Computed values

IrHf2Si2 [Immm, #71] by PBEsol => bulk modulus 197 GPa